Calculated properties

| Crystal | Space group | Theory | Shear modulus of elasticity [GPa] | Modulus of elasticity in tension [GPa] |
|---|---|---|---|---|
| Fe2WAl | Fm-3m | PBEsol | 121 | 311 |